With PBEsol, we obtain for the (100) face of orthorhombic BaPtNiAl5 (space group Imm2, No. 44) (6.2 Å thick film) a surface formation energy of 1.31 J/m².

Calculations on the (001) face of monoclinic BeTlCl3 (space group C2/m, No. 12) (10.5 Å thick film) with HSE06 yield a surface formation energy of 0.03 J/m².

Calculations on the (110) surface of NbRhCoGa (space group F-43m) (8.6 Å film) with r²SCAN (remark: doubtful: it includes the strain energy of another functional's geometry) yield a surface formation energy of 2.20 J/m².

With HSE06, we obtain for the (010) face of orthorhombic MgZn2S3 (space group Imm2, No. 44) (5.8 Å thick film) a surface formation energy of 0.49 J/m².

Calculations on the (010) face of orthorhombic Y6RuRh5 (space group Cmmm, No. 65) (21.5 Å thick film) with SOGGA (remark: doubtful: it includes the strain energy of another functional's geometry) yield a surface formation energy of 1.56 J/m².

Calculations on the (10-10) surface of Nb4W3Mo2 (space group P-3m1) (11.7 Å film) with HSE06 (remark: doubtful: it includes the strain energy of another functional's geometry) yield a surface formation energy of 3.36 J/m².

Calculations on the (010) face of orthorhombic YbBr2 (space group Pnnm, No. 58) (10.1 Å thick film) with SCAN+rVV10 yield a surface formation energy of 0.40 J/m².

Calculations on the (0001) face of rhombohedral La3Y2 (space group R-3m, No. 166) (14.6 Å thick film) with PET-OMAD-S (machine-learned potential) yield a surface formation energy of 0.60 J/m².

Calculations on the (110) face of monoclinic Ca3Co4Ga2 (space group C2/m, No. 12) (7.6 Å thick film) with PET-OMat-S (machine-learned potential) yield a surface formation energy of 1.13 J/m².

Calculations on the (101) face of tetragonal AgTaO3 (8.0 Å thick film) with HSE06 yield a surface formation energy of 0.78 J/m².

Calculations on the (0001) face of hexagonal Ba3RuN3 (space group P63/m, No. 176) (10.9 Å thick film) with r2SCAN+SOC (remark: doubtful: it includes the strain energy of another functional's geometry) yield a surface formation energy of 0.54 J/m².

With rVV10, we obtain for the (110) face of cubic USb (space group Pm-3m, No. 221) (10.4 Å thick film) a surface formation energy of 0.95 J/m².

Calculations on the (11-20) face of trigonal CdHgZnTe3 (space group P3m1, No. 156) (4.5 Å thick film) with PBEsol yield a surface formation energy of 0.20 J/m².

Calculations on the (11-20) surface of Ba2MgAu6Al (space group R-3m) (10.3 Å film) with r²SCAN yield a surface formation energy of 0.70 J/m².

With PBEsol, we obtain for the (11-20) face of rhombohedral LaAuCu2 (space group R3m, No. 160) (4.3 Å thick film) a surface formation energy of 1.21 J/m².

Calculations on the (100) face of orthorhombic Hf3CoGe2 (space group Pnma, No. 62) (10.5 Å thick film) with PBEsol yield a surface formation energy of 1.88 J/m².

With vdW-DF-cx, we obtain for the (10-11) face of rhombohedral Ag2Cu3 (space group R-3m, No. 166) (4.7 Å thick film) (remark: doubtful: it includes the strain energy of another functional's geometry) a surface formation energy of 1.71 J/m².

With r²SCAN, we obtain for the (110) face of orthorhombic PbZrF6 (space group Cmme, No. 67) (9.3 Å thick film) a surface formation energy of 0.40 J/m².

With MACE-MPA-0+D3(BJ) (machine-learned potential), we obtain for the (100) face of InRhO3 perovskite (5.4 Å thick film) a surface formation energy of 1.46 J/m².

With r²SCAN, we obtain for the (11-20) surface of PdNiF2 (space group R-3m) (7.1 Å film) (remark: doubtful: it includes the strain energy of another functional's geometry) a surface formation energy of 0.74 J/m².

Calculations on the (110) face of tetragonal Ta3Mo3C4 (space group P4mm, No. 99) (4.4 Å thick film) with r2SCAN+SOC (remark: doubtful: it includes the strain energy of another functional's geometry) yield a surface formation energy of 1.79 J/m².

Calculations on the (001) surface of Sc2NO (space group C2/c) (6.7 Å film) with HISS (remark: doubtful: it includes the strain energy of another functional's geometry) yield a surface formation energy of 1.40 J/m².

With PBEsol, we obtain for the (11-20) face of rhombohedral Ca4La (space group R-3m, No. 166) (7.6 Å thick film) a surface formation energy of 0.63 J/m².

Calculations on the (11-20) face of hexagonal BaAuO2 (space group P63/mmc, No. 194) (8.4 Å thick film) with PBEsol yield a surface formation energy of 0.39 J/m².